{"compound": "Ta at the coincidence interface of Cu(111) with Ti(0001)", "system": "one solute atom per 0.66 nm², matched at 4:3 surface cells, rotated by 30°, Ti strained by -0.6% and -0.6%", "method": "r²SCAN", "remark": "not checked against measurements; an idealized interface, with no sites tried inside the Ti; the conductor would break within itself first", "free-surface segregation energy from a substitutional site in bulk Cu (negative if bound) (solute on the Ti fracture surface) [eV]": 1.10}
{"compound": "Re at the Cu/TaN coincidence phase boundary, (111) plane of Cu against the N-terminated (0001) plane of WC-type TaN", "system": "areal solute density 1/0.66 nm⁻², commensurate 4:3 surface cells, θ = 30°, ε(TaN) = -0.6%, -0.6%", "method": "r²SCAN", "remark": "not checked against measurements; an idealized interface, with no sites tried inside the TaN; the fracture surfaces are metastable", "free-surface segregation energy from a substitutional site in bulk Cu (negative if bound) (solute on the TaN fracture surface) [eV]": -1.40}
{"compound": "Mo segregated to the coincidence interface between Cu(111) and Ru(0001)", "system": "1 solute per 0.72 nm², 13:12 surface unit cell match, twist angle 16.1°, Ru strain -2.7% and -2.7%", "method": "r²SCAN", "remark": "not checked against measurements; an idealized interface, with no sites tried inside the Ru; the conductor would break within itself first", "free-surface segregation energy from a substitutional site in bulk Cu (negative if bound) (solute on the Ru fracture surface) [eV]": -0.70}
{"compound": "Cl at the coincidence interface of Cu(111) with Mo(110)", "system": "one solute atom per 1.11 nm², matched at 10:8 surface cells, rotated by 5.3°, Mo strained by 0.3% and -1.7%", "method": "r²SCAN", "remark": "not checked against measurements; an idealized interface, with no sites tried inside the Mo; the conductor would break within itself first", "free-surface segregation energy from a substitutional site in bulk Cu (negative if bound) (solute on the Mo fracture surface) [eV]": -4.70}
{"compound": "As at the Cu/β-Si3N4 coincidence phase boundary, (111) plane of Cu against (0001) plane of β-Si3N4", "system": "areal solute density 1/0.50 nm⁻², commensurate 9:1 surface cells, θ = 0°, ε(Si3N4) = -0.3%, -0.3%", "method": "r²SCAN", "remark": "not checked against measurements; an idealized interface, with no sites tried inside the Si3N4; the conductor would break within itself first; the fracture surfaces are metastable", "free-surface segregation energy from a substitutional site in bulk Cu (negative if bound) (solute on the Cu fracture surface) [eV]": -1.67}
{"compound": "rhodium at the Σ3 (111)[1-10] symmetric tilt grain boundary in fcc copper", "system": "solute coverage of one atom per 0.66 nm²", "method": "r²SCAN", "remark": "not checked against measurements", "free-surface segregation energy from a substitutional site in bulk Cu (negative if bound) (solute at its most stable site on either fracture surface) [eV]": 0.11}
{"compound": "interfacial In at coincident Cu(111)/w-AlN(0001) (Al-terminated)", "system": "areal solute density 1/0.72 nm⁻², commensurate 13:9 surface cells, θ = 13.9°, ε(AlN) = -2.2%, -2.2%", "method": "r²SCAN", "remark": "not checked against measurements; an idealized interface, with no sites tried inside the AlN; the conductor would break within itself first; includes a transfer of charge that parted faces wouldn't have", "free-surface segregation energy from a substitutional site in bulk Cu (negative if bound) (solute on the AlN fracture surface) [eV]": -0.69}
{"compound": "V at the coincidence heterointerface of Cu(111) on Si-terminated 3C-SiC(111)", "system": "areal solute density 1/0.72 nm⁻², commensurate 13:9 surface cells, θ = 13.9°, ε(SiC) = -1.4%, -1.4%", "method": "r²SCAN", "remark": "not checked against measurements; an idealized interface, with no sites tried inside the SiC; the conductor would break within itself first", "free-surface segregation energy from a substitutional site in bulk Cu (negative if bound) (solute on the Cu fracture surface) [eV]": -0.02}